First-principles data

wurtzite Ga0.75Sc0.25N doped with 16.7% B on the cation sites, relaxed lattice parameters and positions (zero stress), one Ga28Sc12B8N48 SQS, no configurational averaging by r²SCAN+rVV10 (remark: not checked against measurements) => electromechanical coupling factor kt² 6.1 %
isolated Ru adatom on W(110) with 25% Pt in the top layer by transition-state theory on r²SCAN+rVV10 (remark: not checked against measurements; the added element's arrangement is assumed; the prefactor is assumed, and may be tenfold off) => per-path rate constant for adatom exchange with a surface atom at 25 °C 1.2e-05 s⁻¹, per-path rate constant for adatom exchange with a surface atom at 100 °C 0.033 s⁻¹, per-path rate constant for adatom exchange with a surface atom at 250 °C 280 s⁻¹, per-path rate constant for adatom exchange with a surface atom at 400 °C 43000 s⁻¹
the gas-phase ion-pair formation e⁻ + InH2(tBu) → InH2⁻ + tBu⁺ + e⁻ by B2GP-PLYP-D3(BJ)//ωB97X-D3(BJ) (remark: not checked against measurements) => thermochemical threshold at 0 K 7.63 eV
TiN (100), bare, reaction MoOF4 → MoF4* + O*, in-plane cell area 1.16 nm², pressure of the gas 10 Pa by transition-state theory on optB88-vdW//r²SCAN+rVV10 (remark: r2SCAN+rVV10 missed its lab check on sticking probabilities; with estimated vibrations) => lg(k/s⁻¹) for the reaction starting from the adsorbed state, 250 °C -6.4
a shorted capacitor of tetragonal (P4mm) BaTiO3 (001) between SrO-ended SrRuO3(001) electrodes, 17 cation planes thick, ending in TiO2, at -2% biaxial strain, cubic perovskite SrRuO3 strained to fit the film, abrupt single-domain model by PBEsol with a finer k-mesh on r²SCAN+rVV10 geometries (remark: the same calculation in HSE06 missed its lab check; sensitive to spin; a band edge is near the Fermi level in r2SCAN+rVV10, so carriers may spill into the film) => Φ_n (P pointing away from the interface) 1.07 eV, electron injection barrier at the electrode to which the polarization points -0.02 eV, hole Schottky barrier height with polarization pointing away from the interface 0.78 eV, hole barrier Φ_h at the interface with positive bound polarization charge 1.87 eV
gas-phase reaction Sr(dmap)2 + H2O → Sr(OH)(dmap) + Hdmap, dmap: 1-dimethylamino-2-propoxo by r²SCAN-D4//PBE0-D3(BJ) (remark: not checked against measurements; the saddle lies below the separated products; the reactants first form a complex; the barrier from the reactants' complex may be much higher) => one-step activation enthalpy at 298 K relative to the separated reactants -97.1 kJ mol⁻¹
4H-SiC(0001), with one OH on each top Si atom, ordered monolayer of the aminosilane C22H49NSi (O-H* + R-SiMe2(NMe2) → O-SiMe2R* + HNMe2, R = octadecyl) by r²SCAN+rVV10 on rev-vdW-DF2 geometries (remark: this kind of calculation missed its lab check; on the hexagonally stacked one of this polytype's two terraces) => most favourable monolayer density in terms of energy per molecule (of 2.04, 2.44 and 3.05) 2.04 molecules/nm²
the gas-phase oxidative addition Ir(acac)(CO) + CH3OH → IrH(CH3O)(acac)(CO), acac: acetylacetonate by ωB97X-D3(BJ) => singlet TS entropy relative to isolated reactants (T = 298 K, p = 1 bar) -171.9 J/(mol K), ZPE contribution to ΔH‡ relative to the separated reactants on the singlet surface -5.7 kJ mol⁻¹
Si-O bond breaking by H2O, with assistance from H2SO4, in the water-solvated SiF3-OSi(OH)3 cluster model of SiO2, 3 extra explicit H2O, [preassociated etchant] = 1 M, associative mechanism by r²SCAN-D4/SMD//B3LYP-D4 (remark: this method missed its lab check; no saddle was found, so a constrained structure stands in for it) => ΔG of TS1 for Si-O bond formation at 25 °C with respect to the separate reactants 22.6 kJ mol⁻¹
OH-terminated m-HfO2(001) (7.6 bridging OH nm⁻²), Hf atom (in C8H25HfN4; bonded to 4 N, and to 2 O of the surface) of reacted Hf(NMe2)4 (turned into C8H25HfN4 (with H from the slab, on Hf and O)), surface concentration Γ = 0.95 nm⁻² by r²SCAN+rVV10 (remark: other products may be lower) => shortest Hf–N bond length 2.07 Å, distance from Hf to its farthest bonded N neighbor 2.35 Å, smallest r(Hf–O) to a substrate atom 2.14 Å, length of the longest bond from hafnium to surface oxygen 2.32 Å, vertical distance above the highest heavy atom of the adsorbate-free surface 1.8 Å
decomposition of chemisorbed or physisorbed CH3C(CH2)OH to surface-bound CH3C(CH)OH and H on Al/Co-terminated CoAl(110) by harmonic transition-state theory on RPBE//rev-vdW-DF2 => log10 k_fwd (s⁻¹) at 200 °C 11.3, log10 k_fwd (s⁻¹) at 300 °C 11.7, log10 k_fwd (s⁻¹) at 400 °C 12.0, log₁₀(k_−1/s⁻¹), reverse step, per site with θ = 1 for each reacting adsorbate, T = 300 °C 7.6, log10 of the reaction probability per gas-surface collision at 300 °C -3.5
amorphous In-Ga-Zn oxide (In:Ga:Zn = 1:3:2), Zn atom (bonded to 4 O; 3.45 Å from the defect) at interstitial H (charge -1; as a hydroxyl; nearest metals Ga at 2.4 Å, In at 2.7 Å, In at 2.8 Å, Ga at 3.1 Å and Zn at 3.4 Å) by LAK on r²SCAN geometries (remark: such values missed their lab check; a learned potential made the glass; metals trap two of the electrons, and in HSE06 such forms are almost never as stable as charge +1) => ⁶⁷Zn quadrupolar coupling constant C_Q 17.4 MHz